Compound & Space group & System & Functional & Result \\
\hline
Ge4SeS3 & P-1, No. 2 & Rh incorporated on the Ge sublattice, chemically ordered alloy, 2i lattice site, coordination shell of 2 S and 1 Se with mean radius 2.48 Å & r2SCAN+rVV10 & distance from the Rh atom to its nearest neighbour, S (charge +1) 2.38 Å; displacement of the Rh atom from the lattice site (charge +1) 0.87 Å; distance from the Rh atom to its nearest neighbour, S (charge 0) 2.35 Å; displacement of the Rh atom from the lattice site (charge 0) 0.86 Å; distance from the Rh atom to its nearest neighbour, S (charge -2) 2.32 Å; displacement of the Rh atom from the lattice site (charge -2) 0.96 Å \\
sphalerite (ZnS) & - & Rh incorporated on the Zn sublattice & DFT (r2SCAN) & distance from the Rh atom to its nearest neighbour, S (charge -1) 2.37 Å; displacement of the Rh atom from the lattice site (charge -1) 0.28 Å \\